Computed values

With WC, we obtain for CaZnSi2N4 [I-4] an average electron effective mass of 0.35 m₀.